## decomposition of surface-bound NH2N to surface-bound NH2 and nitrogen adatom on Mo(111)
harmonic transition-state theory on rev-vdW-DF2 results
remark: this method missed its lab check on barriers
log10 of the forward rate constant in s⁻¹ at 200 °C: 10.7
log10 of the forward rate constant in s⁻¹ at 300 °C: 11.2
log10 of the forward rate constant in s⁻¹ at 400 °C: 11.5

## the reaction Ru(PhEt)(chd)* + O* → Ru(chd)* + cyclo[C(CH2CH3)(O)CHCHCHCHCH]* on Ru(0001), PhEt: ethylbenzene, chd: 1,3-cyclohexadiene
harmonic transition-state theory on r²SCAN+rVV10//rev-vdW-DF2 results
remark: the same calculation in rev-vdW-DF2 missed its lab check on barriers; the path may rise further; only an estimate, as no saddle converged
log10 of the forward reaction rate per site in s⁻¹ at unit coverages and 200 °C: -10.0
log10 of the forward reaction rate per site in s⁻¹ at unit coverages and 300 °C: -5.9
log10 of the forward reaction rate per site in s⁻¹ at unit coverages and 400 °C: -3.0
lg(k_rev/s⁻¹) at 300 °C, site-normalised, unit coverages: -15.0

## surface step Al(Me-amd)(C2H5)* → Al(C2H5)* + Me-amd* on the Al/Co-terminated CoAl(110) surface, Me-amd: N,N'-dimethylacetamidinate
harmonic transition-state theory on rev-vdW-DF2 results
remark: this method missed its lab check on barriers
log10 of the forward rate constant in s⁻¹ at 200 °C: 9.9
log10 of the forward rate constant in s⁻¹ at 300 °C: 10.2
log10 of the forward rate constant in s⁻¹ at 400 °C: 10.4
lg(k_rev/s⁻¹) at 300 °C, site-normalised, unit coverages: 8.7

## elementary step SiH2F2* + * → SiH2F* + F* on tetragonal MoSi2(112) with Si termination
harmonic transition-state theory on rev-vdW-DF2 results
remark: this method missed its lab check on barriers
log10 of the forward rate constant in s⁻¹ at 200 °C: 3.8
log10 of the forward rate constant in s⁻¹ at 300 °C: 5.2
log10 of the forward rate constant in s⁻¹ at 400 °C: 6.1
lg(k_rev/s⁻¹) at 300 °C, site-normalised, unit coverages: -2.0
log10 of the fraction of gas-phase collisions with the surface that lead to reaction at 300 °C: -8.0

## transfer of one iodine atom from AlI3* to the surface, leaving AlI2*, on Al/Ni-terminated NiAl(110) at an initial coverage of 12.8 Al* per nm², simulation cell of 0.94 nm² in the surface plane
harmonic transition-state theory on r²SCAN+rVV10//rev-vdW-DF2 results
remark: the same calculation in rev-vdW-DF2 missed its lab check on clean surfaces' barriers; may be too fast, as any rise to the separated fragments isn't counted
log10 of the forward rate constant in s⁻¹ at 200 °C: 9.1
log10 of the forward rate constant in s⁻¹ at 300 °C: 9.8
log10 of the forward rate constant in s⁻¹ at 400 °C: 10.2
log10 of the fraction of gas-phase collisions with the surface that lead to reaction at 300 °C: 0.0

## RhCl(PF3)2* + Si* → Rh(PF3)2* + SiCl* on Rh(111) predosed to 10.2 Si per nm², simulation cell of 1.57 nm² in the surface plane
harmonic transition-state theory on r²SCAN+rVV10//rev-vdW-DF2 results
remark: the same calculation in rev-vdW-DF2 missed its lab check on clean surfaces' barriers; an adsorbed state may be short-lived; it may split as it lands; the surface itself rearranges; the barrier may be too low, as DFT didn't follow the whole path; the slab's lower magnetic state isn't used; may be too fast, as any rise to the separated fragments isn't counted
log10 of the forward reaction rate per site in s⁻¹ at unit coverages and 200 °C: 6.3
log10 of the forward reaction rate per site in s⁻¹ at unit coverages and 300 °C: 7.4
log10 of the forward reaction rate per site in s⁻¹ at unit coverages and 400 °C: 8.2

## reaction IrCp(CO)2* + H* → Ir(CO)2* + CpH* on Al/Ir-terminated IrAl(110)
harmonic transition-state theory on RPBE//rev-vdW-DF2 results
remark: a much lower path may exist; DFT didn't follow the whole path
log10 of the forward reaction rate per site in s⁻¹ at unit coverages and 200 °C: -6.4
log10 of the forward reaction rate per site in s⁻¹ at unit coverages and 300 °C: -3.0
log10 of the forward reaction rate per site in s⁻¹ at unit coverages and 400 °C: -0.6
lg(k_rev/s⁻¹) at 300 °C, site-normalised, unit coverages: -4.1

## Si3H8* ⟶ SiH3SiH2* + SiH3* dissociation on the mixed Ru/Si-terminated (110) facet of RuSi (CsCl type)
harmonic transition-state theory on r²SCAN+rVV10//rev-vdW-DF2 results
remark: the same calculation in rev-vdW-DF2 missed its lab check on barriers; an adsorbate has partly split; the barrier may be too low, as DFT didn't follow the whole path; it probably has a faster way to split
log10 of the forward rate constant in s⁻¹ at 200 °C: -0.7
log10 of the forward rate constant in s⁻¹ at 300 °C: 1.8
log10 of the forward rate constant in s⁻¹ at 400 °C: 3.6

## the reaction IrH* + H* → Ir* + H2* on Ir(111)
harmonic transition-state theory on rev-vdW-DF2 results
remark: this method missed its lab check on barriers; probably too high; no saddle, and the path may rise further
log10 of the forward reaction rate per site in s⁻¹ at unit coverages and 200 °C: 4.8
log10 of the forward reaction rate per site in s⁻¹ at unit coverages and 300 °C: 6.7
log10 of the forward reaction rate per site in s⁻¹ at unit coverages and 400 °C: 8.1
lg(k_rev/s⁻¹) at 300 °C, site-normalised, unit coverages: 12.4

## the reaction SiF2CH3* → SiFCH3* + F* on Si-terminated tetragonal WSi2(112)
harmonic transition-state theory on optB88-vdW//rev-vdW-DF2 results
remark: the same calculation in rev-vdW-DF2 missed its lab check on barriers; no saddle, as the path falls straight to the products
log10 of the forward rate constant in s⁻¹ at 200 °C: 8.2
log10 of the forward rate constant in s⁻¹ at 300 °C: 8.9
log10 of the forward rate constant in s⁻¹ at 400 °C: 9.3
lg(k_rev/s⁻¹) at 300 °C, site-normalised, unit coverages: 8.2

## surface reaction CH3CH_ads → CH2CH_ads + H_ads on NiSi(010) terminated by both Ni and Si atoms (axis convention b < a < c)
harmonic transition-state theory on r²SCAN+rVV10//rev-vdW-DF2 results
remark: the same calculation in rev-vdW-DF2 missed its lab check on barriers; the barrier may be too low, as DFT didn't follow the whole path
log10 of the forward rate constant in s⁻¹ at 200 °C: 1.9
log10 of the forward rate constant in s⁻¹ at 300 °C: 3.7
log10 of the forward rate constant in s⁻¹ at 400 °C: 4.9
lg(k_rev/s⁻¹) at 300 °C, site-normalised, unit coverages: 2.7